Computed values

A potassium-for-barium substitution (K_Ba) in Ba5Ge2N6 (space group C2/c) was studied in the study of a defect (r2SCAN, against HSE06's band edges), where its formation energy of the defect with the Fermi level at mid-gap, under growth conditions that favour it equals 1.34 eV.
The nitrogen interstitial (N_i) in cobalt antimony sulfide (CoSbS) (space group P2_13) was studied in the study of a defect (r2SCAN, against HSE06's band edges), where its formation energy of the defect with the Fermi level at mid-gap, under growth conditions that favour it equals 3.73 eV and its midgap interstitial formation energy E_form relative to the elemental phase equals 2.70 eV.
An antimony-for-sulfur substitution (Sb_S) in alacranite (As8S9) (space group P2/c) was studied in the study of a defect (r2SCAN+rVV10, against HSE06's band edges), where its formation energy of the defect with the Fermi level at mid-gap, under growth conditions that favour it equals 1.58 eV.
Within the study of a defect (r2SCAN, against HSE06's band edges), a cobalt-for-silicon substitution (Co_Si) in CdMgP4Si2 (space group I-4) is found to have a formation energy of the defect with the Fermi level at mid-gap, under growth conditions that favour it of 2.55 eV and a defect formation energy E_f (most stable site, EF at mid-gap, growth conditions favoring the defect) of 2.55 eV.
Within the study of a defect (r2SCAN+rVV10, against HSE06's band edges), antisite gallium on the antimony sublattice (Ga_Sb) in cubic gallium antimonide is found to have a formation energy of the defect with the Fermi level at mid-gap, under growth conditions that favour it of 0.55 eV.
Within the study of a defect (r2SCAN, against HSE06's band edges), a chromium-for-silicon substitution (Cr_Si) in GeMg2N4Si (space group Pmn2_1) is found to have a formation energy of the defect with the Fermi level at mid-gap, under growth conditions that favour it of 0.61 eV.
A nitrogen-for-sulfur substitution (N_S) in zinc-blende beryllium sulfide was studied in the study of a defect (r2SCAN, against HSE06's band edges, with one trapped carrier's self-interaction removed), where its formation energy of the defect with the Fermi level at mid-gap, under growth conditions that favour it equals 0.99 eV.
Within the study of a defect (r2SCAN, against HSE06's band edges), the copper interstitial (Cu_i) in AlIn3O6 (space group R-3) is found to have a formation energy of the defect with the Fermi level at mid-gap, under growth conditions that favour it of 1.85 eV and a formation energy of interstitial Cu at mid-gap, referenced to elemental Cu of 1.85 eV.
The silver interstitial (Ag_i) in Cu2HgS2SiTe2 (space group C2) was studied in the study of a defect (r2SCAN, against HSE06's band edges), where its formation energy of the defect with the Fermi level at mid-gap, under growth conditions that favour it equals 1.10 eV and its midgap interstitial formation energy E_form relative to the elemental phase equals 1.04 eV.
Cu on Mg's site in MgO (space group Fm-3m) was studied in the study of a defect (r2SCAN, against HSE06's band edges), where its formation energy of the defect with the Fermi level at mid-gap, under growth conditions that favour it equals 0.66 eV.
The oxygen interstitial (O_i) in hafnium diselenide (HfSe2) (space group P-3m1) was studied in the study of a defect (r2SCAN+rVV10, against HSE06's band edges), where its formation energy of the defect with the Fermi level at mid-gap, under growth conditions that favour it equals 1.83 eV and its midgap interstitial formation energy E_form relative to the elemental phase equals -1.70 eV.
Within the study of a defect (r2SCAN, against HSE06's band edges, with one trapped carrier's self-interaction removed), a bismuth-for-titanium substitution (Bi_Ti) in Ruddlesden–Popper O10Sr4Ti3 is found to have a formation energy of the defect with the Fermi level at mid-gap, under growth conditions that favour it of 1.23 eV.
Within the study of a defect (r2SCAN, against HSE06's band edges), the phosphorus interstitial (P_i) in Be2CdSe3 (space group Fdd2) is found to have a formation energy of the defect with the Fermi level at mid-gap, under growth conditions that favour it of 2.96 eV and a midgap interstitial formation energy E_form relative to the elemental phase of 2.96 eV.
The nickel interstitial (Ni_i) in AgCuGeHgTe4 (space group I-4) was studied in the study of a defect (r2SCAN, against HSE06's band edges), where its formation energy of the defect with the Fermi level at mid-gap, under growth conditions that favour it equals 1.62 eV and its midgap interstitial formation energy E_form relative to the elemental phase equals 1.12 eV.
Within the study of a defect (r2SCAN+rVV10, against HSE06's band edges), the gold interstitial (Au_i) in AlIn7Sb8 (space group F-43m) is found to have a formation energy of the defect with the Fermi level at mid-gap, under growth conditions that favour it of 1.49 eV and a midgap interstitial formation energy E_form relative to the elemental phase of 1.08 eV.
Within the study of a defect (r2SCAN+rVV10, against HSE06's band edges), the nitrogen interstitial (N_i) in CdHgSe2 (space group P-4m2) is found to have a formation energy of the defect with the Fermi level at mid-gap, under growth conditions that favour it of 3.95 eV and a midgap interstitial formation energy E_form relative to the elemental phase of 2.92 eV.
The chlorine interstitial (Cl_i) in O4SnZr (space group Cmmm) was studied in the study of a defect (r2SCAN, against HSE06's band edges), where its formation energy of the defect with the Fermi level at mid-gap, under growth conditions that favour it equals 5.36 eV and its midgap interstitial formation energy E_form relative to the elemental phase equals 4.16 eV.
Cu on B's site in BaGa(BO3)F2 (space group P63/m) was studied in the study of a defect (r2SCAN, against HSE06's band edges), where its formation energy of the defect with the Fermi level at mid-gap, under growth conditions that favour it equals 2.63 eV.
Within the study of a defect (r2SCAN, against HSE06's band edges), Cr on Si's site in Ca3Si2O7 (space group P21/c) is found to have a formation energy of the defect with the Fermi level at mid-gap, under growth conditions that favour it of 0.90 eV.
Within the study of a defect (r2SCAN, against HSE06's band edges), interstitial Ag in Cu2HgSnS4 (space group I-42m) is found to have a formation energy of the defect with the Fermi level at mid-gap, under growth conditions that favour it of 1.18 eV and a midgap interstitial formation energy E_form relative to the elemental phase of 1.18 eV.
Within the study of a defect (r2SCAN+rVV10, against HSE06's band edges), the aluminum interstitial (Al_i) in bismuth selenide (Bi2Se3) (space group C2/m) is found to have a formation energy of the defect with the Fermi level at mid-gap, under growth conditions that favour it of 0.52 eV and a midgap interstitial formation energy E_form relative to the elemental phase of -1.57 eV.
Within the study of a defect (r2SCAN+rVV10, against HSE06's band edges), a boron-for-silicon substitution (B_Si) in CdI2-type silicon disulfide (space group P-3m1) is found to have a formation energy of the defect with the Fermi level at mid-gap, under growth conditions that favour it of 2.15 eV.
Within the study of a defect (r2SCAN, against HSE06's band edges), the copper interstitial (Cu_i) in Ca6Ge2O (space group P2_1/c) is found to have a formation energy of the defect with the Fermi level at mid-gap, under growth conditions that favour it of 1.29 eV and a midgap interstitial formation energy E_form relative to the elemental phase of 1.04 eV.
Within the study of a defect (r2SCAN+rVV10, against HSE06's band edges, with one trapped carrier's self-interaction removed), a nitrogen-for-selenium substitution (N_Se) in BeCd3Se4 (space group P-43m) is found to have a formation energy of the defect with the Fermi level at mid-gap, under growth conditions that favour it of 3.03 eV.
Within the study of a defect (r2SCAN, against HSE06's band edges), a silicon-for-nitrogen substitution (Si_N) in α-gallium nitride is found to have a formation energy of the defect with the Fermi level at mid-gap, under growth conditions that favour it of 6.15 eV.
A palladium-for-silver substitution (Pd_Ag) in AgPS3 (space group C2/m) was studied in the study of a defect (r2SCAN+rVV10, against HSE06's band edges), where its formation energy of the defect with the Fermi level at mid-gap, under growth conditions that favour it equals 1.21 eV.
Within the study of a defect (r2SCAN, against HSE06's band edges), Co on Sn's site in Ca2SnO4 (space group Pbam) is found to have a formation energy of the defect with the Fermi level at mid-gap, under growth conditions that favour it of 1.16 eV.
The lithium interstitial (Li_i) in CdGaSbTe (space group R3m) was studied in the study of a defect (r2SCAN+rVV10, against HSE06's band edges), where its formation energy of the defect with the Fermi level at mid-gap, under growth conditions that favour it equals 0.23 eV and its midgap interstitial formation energy E_form relative to the elemental phase equals -1.02 eV.
Within the study of a defect (r2SCAN+rVV10, against HSE06's band edges), the tellurium interstitial (Te_i) in Au3CsK2Sb2 (space group R-3m) is found to have a formation energy of the defect with the Fermi level at mid-gap, under growth conditions that favour it of 1.96 eV and a midgap interstitial formation energy E_form relative to the elemental phase of 0.84 eV.
Within the study of a defect (r2SCAN, against HSE06's band edges, with one trapped carrier's self-interaction removed), a lanthanum-for-zirconium substitution (La_Zr) in Ruddlesden-Popper Ba2O4Zr is found to have a formation energy of the defect with the Fermi level at mid-gap, under growth conditions that favour it of 0.86 eV.
Within the study of a defect (r2SCAN, against HSE06's band edges), a germanium-for-phosphorus substitution (Ge_P) in Cu3PS2Se2 (space group Pmn2_1) is found to have a formation energy of the defect with the Fermi level at mid-gap, under growth conditions that favour it of 0.09 eV.
An iridium-for-germanium substitution (Ir_Ge) in Be2GeN4Si (space group I-4) was studied in the study of a defect (r2SCAN, against HSE06's band edges), where its formation energy of the defect with the Fermi level at mid-gap, under growth conditions that favour it equals 5.94 eV.